Se8S (C2) by r2SCAN meta-GGA -> net spin moment 0.00 μB per atom